Computed values

1. SiO surface species on an MoSi<sub>2</sub>(112) slab (tetragonal, Si-terminated): r²SCAN+rVV10//rev-vdW-DF2 (remark: the same calculation in rev-vdW-DF2 missed its lab check on binding energies; the surface itself rearranges) adsorption free energy in the harmonic approximation at 200 °C and 10 Pa -1.58 eV, adsorption free energy in the harmonic approximation at 300 °C and 10 Pa -1.34 eV, adsorption free energy in the harmonic approximation at 400 °C and 10 Pa -1.09 eV
2. β-Si3N4(0001) with 6.0 NH2 and 6.0 NH per nm², surface N atom (bonded to 2 Si, and to Ga of the adsorbate; 1.4 Å below the adsorbate-free surface's top heavy atom) beside the adsorbed product of the step N-H* + GaEt3 → N-GaEt2* + C2H6, coverage 0.67 per nm²: HSE06 ΔSCF on r²SCAN+rVV10 geometries (remark: its lab check passed, but had no case like this; the product may have lower forms) N 1s binding energy (referenced to the vacuum level of the adsorbate-free surface, calibrated to one measured line) 400.04 eV, ΔBE(N 1s) vs. the substrate peak -0.40 eV
3. amorphous HfO2 with 6.7 OH per nm², reaction O-H* + ZrCp(NMe2)3 → O-Zr(C5H5)(NMe2)2* + HNMe2 (ZrCp(NMe2)3 = (cyclopentadienyl)tris(dimethylamido)zirconium), 1.19 nm² cell: r²SCAN+rVV10 (remark: not checked against measurements; one patch of a glass that a learned potential made) reaction energy with the products still adsorbed, referenced to the separated reactants -1.60 eV, E(separated products) − E(separated reactants) -1.15 eV, overall energy change from isolated reactants to isolated products (with annealing of the surface) -1.26 eV, by-product desorption energy 0.45 eV
4. Al (space group Fm-3m), Mn-H pair (Mn on Al's site and interstitial H), 108-site supercell, 4.36 Å apart, sharing 1 host neighbour, H beside 4 Al: DFT (r2SCAN) change in total relaxation volume on association of the two defects -0.1 Å³, largest shift in position of any host atom 0.16 Å, Bader charge on Mn -0.36 e, shortest Mn-Al interatomic distance 2.71 Å, offset Δr(Mn) from the lattice site 0.03 Å, Bader charge on H -1.16 e
5. zinc-blende Si<sub>0.5</sub>Ge<sub>0.5</sub>, O<sub>i</sub>-B<sub>Si</sub> pair, ordered alloy phase, net charge -1: DFT (r2SCAN) (remark: such values missed their lab check; one k-point can split like atoms by about 0.3 eV) Ge 2p E<sub>B</sub>(defective) − E<sub>B</sub>(pristine) in the initial-state picture for an atom 3.4 Å from the defect centre -0.31 eV, initial-state contribution to the Ge 2p XPS binding-energy shift from the pristine crystal, averaged over 2 atoms 3.7 Å from the defect centre -0.44 eV, initial-state contribution to the Ge 2p XPS binding-energy shift from the pristine crystal, averaged over 2 atoms 4.5 Å from the defect centre -0.35 eV, Ge 2p E<sub>B</sub>(defective) − E<sub>B</sub>(pristine) in the initial-state picture for an atom 4.6 Å from the defect centre -0.46 eV, Ge 2p E<sub>B</sub>(defective) − E<sub>B</sub>(pristine) in the initial-state picture for an atom 4.7 Å from the defect centre -0.10 eV, Si 2p E<sub>B</sub>(defective) − E<sub>B</sub>(pristine) in the initial-state picture for an atom 5.0 Å from the defect centre -0.26 eV
6. TiCl4 adsorbed on Si-terminated C54-TiSi2(111): rev-vdW-DF2 change in zero-point energy upon adsorption 0 eV, net adsorbate charge (Bader partitioning of the electron density) -0.67 e, ΔΦ<sub>ads</sub> at an area of 1.36 nm² per adsorbate 0.62 eV, top harmonic vibrational frequency of the adsorbed species 404 cm⁻¹
7. tetragonal (P42/nmc) phase of ZrO<sub>2</sub> doped with Mn on 9.38% of cation sites, with 4.69% of the O sites vacant for charge compensation, relaxed lattice parameters and positions (zero stress), one Zr<sub>29</sub>Mn<sub>3</sub>O<sub>61</sub> SQS, no configurational averaging: r²SCAN+rVV10 (remark: an electronic state is unsure) cell volume divided by the number of cation sites 33.22 Å³, M<sub>tot</sub> per cell (spin only, FM start) 15 μ_B
8. ordered Hf<sub>0.5</sub>Zr<sub>0.5</sub>O<sub>2</sub> (space group Pc, No. 7), Si<sub>Hf</sub>-F<sub>O</sub> pair, +1 charge state, polar o-phase, Hf and Zr ordered on alternate (001) planes, O site with O–Hf = 2.04–2.13 Å (×2) and O–Zr = 2.17 Å (×1): DFT (r2SCAN) (remark: such values missed their lab check) O 1s E<sub>B</sub>(defective) − E<sub>B</sub>(pristine) in the initial-state picture for an atom 1.6 Å from the defect centre 0.79 eV, O 1s E<sub>B</sub>(defective) − E<sub>B</sub>(pristine) in the initial-state picture for an atom 1.8 Å from the defect centre 0.95 eV, O 1s E<sub>B</sub>(defective) − E<sub>B</sub>(pristine) in the initial-state picture for an atom 2.5 Å from the defect centre 0.91 eV, initial-state O 1s BE shift vs. pristine bulk (one atom at 2.6 Å from the defect center, lower-valued of 2 distinct environments there) -0.51 eV, initial-state O 1s core-level binding energy shift relative to the pristine crystal for an atom 2.6 Å from the defect center (higher value of 2 inequivalent site types at that distance) -0.36 eV, initial-state O 1s BE shift vs. pristine bulk (one atom at 3.0 Å from the defect center, lower-valued of 2 distinct environments there) -0.39 eV
9. SiO2 (space group P3121), α-quartz structure, in biaxial tension in (0001), equal strains in the plane, free along its normal: RPBE (remark: past the first instability in r2SCAN) true stress averaged over the two in-plane directions at ε<sub>biax</sub> = 34% 45.6 GPa
10. Si dangling bond with three O back bonds near the interface of SiO<sub>2</sub> on 4H-SiC{0001} polar faces, 4.6 Å into the amorphous SiO2 from interface 1, the Si face, (0001), of 4H-SiC against SiO2, total charge 0, reaction: Si-H + NH3 → Si-NH2 + H2: HISS (remark: one path at one site in one model; an end point may not be fully relaxed; more than one step, with one saddle converged; not checked against measurements) E<sub>TS</sub> − [E(neutral passivated site) + E(NH<sub>3</sub>, gas)] 2.23 eV
11. SiC (space group P63mc), interstitial He at the single Shockley stacking fault (3,1) on (0001), 4H polytype, Zhdanov numbers counted towards the Si face, charge 0: r²SCAN (VASP) net Bader charge on He at the most stable site in or next to the fault -0.1 e, closest helium–silicon contact at the energetically preferred site in or adjoining the fault 2.010 Å, QTAIM charge of He at a site remote from the fault -0.1 e, d<sub>min</sub>(He–Si) far from the fault 2.010 Å, ΔV<sub>rel</sub> at a site remote from the fault plane 3.4 Å³
12. gas-phase negative ion formation via e⁻ + PtOCl → PtCl + O⁻: r²SCAN-D4//ωB97X-D3(BJ) (remark: not checked against measurements; a ground state's spin is unsure) thermodynamic energy threshold E<sub>thr</sub> at 0 K 3.26 eV
13. gas-phase dissociative ionization e⁻ + Al(tBu) → Al⁺ + tBu + 2 e⁻: CCSD(T)//ωB97X-D3(BJ) (remark: not checked against measurements) thermodynamic energy threshold E<sub>thr</sub> at 0 K 8.47 eV
14. gaseous NI⁺, cation of: nitrogen monoiodide: ωB97M-V//ωB97X-D3(BJ) (remark: spin-contaminated) ground-state multiplicity 2
15. rutile TiO2 with 2 Lu for Ti and 1 O vacancy in 8 formula units, lowest arrangement found, stress-free, space group Imm2, the ideal rutile cell's axes a ≤ b, single domain at 0 K and fixed strain: DFT-PBEsol (remark: the same calculation in r2SCAN+rVV10 missed its lab check; undoped rutile TiO2 comes out much too soft) average total (electronic + ionic) dielectric constant 34.6, a-axis static dielectric constant 32.0, b-axis static dielectric constant 32.0, total (ionic + electronic) dielectric constant in the c direction 39.7
16. amorphous oxide with a metal composition of In:Ga:Zn = 10:1:1, 105 O atoms, quenched structure 1, no defects: HSE06 on r²SCAN geometries (remark: such values missed their lab check; a learned potential made the glass) overall mean magnitude of the ¹⁷O NMR quadrupolar coupling C_Q 3.20 MHz, mean oxygen-17 quadrupolar coupling magnitude C_Q for the 38 atoms with 3 metal nearest neighbours 4.73 MHz, mean oxygen-17 quadrupolar coupling magnitude C_Q for the 67 atoms with 4 metal nearest neighbours 2.33 MHz
17. the reaction Cu(CH3CH(CH2)CH3)* → Cu(CH3C(CH2)CH3)* + H* on Al-terminated θ-CuAl2(001): harmonic transition-state theory on r²SCAN+rVV10//rev-vdW-DF2 (remark: the same calculation in rev-vdW-DF2 missed its lab check on barriers; the barrier may be too low, as DFT didn't follow the whole path) log10 of the forward rate constant in s⁻¹ at 200 °C 7.7, log10 of the forward rate constant in s⁻¹ at 300 °C 8.6, log10 of the forward rate constant in s⁻¹ at 400 °C 9.3, log10 k<sub>b</sub> (s⁻¹ per site, unit coverages) at 300 °C 8.6
18. removal of NH<sub>2</sub> from gaseous La(NH<sub>2</sub>)<sub>2</sub> to leave La(NH<sub>2</sub>): r²SCAN-D4//ωB97X-D3(BJ) (remark: not checked against measurements) 0 K bond dissociation energy 3.72 eV
19. surface step AlH<sub>2</sub>(N(CH<sub>3</sub>)<sub>3</sub>)* → AlH<sub>2</sub>* + N(CH<sub>3</sub>)<sub>3</sub>* on the Al/Ni-terminated NiAl(110) surface: optB88-vdW//rev-vdW-DF2 (remark: this method puts whole depositions too far uphill) ΔE<sub>rxn</sub> (species adsorbed separately) 0.13 eV
20. gas-phase reaction TiCl4 + HF → TiFCl3 + HCl: r²SCAN-D4//PBE0-D3(BJ) (remark: not checked against measurements; the barrier from the reactants' complex may be much higher) single-step enthalpy barrier at 298 K from separated reactants 16.7 kJ mol⁻¹
21. NH3 adsorbed on bare GaN(10-10), coverage 1.01 per nm², intact: ωB97M-V//r²SCAN+rVV10 (remark: not checked against measurements) E<sub>ad</sub> (negative values indicate attraction to the surface) -1.60 eV
22. CuBe2 (space group Fd-3m), (110) top surface, current along [1-10], single crystal with fully diffuse surfaces: r²SCAN + a Boltzmann size-effect model (remark: not checked against measurements; its bulk resistivity comes from a calculation that missed its lab check) resistivity at 295 K for a film thickness of 5 nm 13.6 μΩ cm, resistivity at 295 K for a film thickness of 10 nm 9.78 μΩ cm, resistivity at 295 K for a film thickness of 20 nm 7.44 μΩ cm
23. the gas-phase dissociative ionization e⁻ + WFCl → WF + Cl⁺ + 2 e⁻: CCSD(T)//ωB97X-D3(BJ) (remark: not checked against measurements; includes a large, rough spin-orbit shift; a ground state's spin is unsure) thermodynamic energy threshold E<sub>thr</sub> at 0 K 17.72 eV
24. C (space group Fd-3m), Li on C's site, in its lowest form at each charge: hybrid DFT (HSE06) (remark: the spin is unsure) formation energy change ΔE<sub>form</sub> of the defect in charge state 0 for a -1.5% hydrostatic change in cell volume 250 meV, formation energy change ΔE<sub>form</sub> of the defect in charge state 0 for a +1.5% hydrostatic change in cell volume -251 meV, formation energy relative to the unstrained crystal at -2% biaxial strain in the (001) plane, most stable orientation, defect charge 0 525 meV, formation energy relative to the unstrained crystal at +2% biaxial strain in the (001) plane, most stable orientation, defect charge 0 -635 meV, change in defect formation energy at -1% strain under uniaxial stress along [110] for charge state 0, most favorable orientation 104 meV, change in defect formation energy at +1% strain under uniaxial stress along [110] for charge state 0, most favorable orientation -180 meV